Computed values

Hg6 S5 Se1 (space group P1)
functional: r2SCAN meta-GGA
remark: doubtful: it includes the strain energy of another functional's geometry
formation energy from the elements: -0.22 eV/atom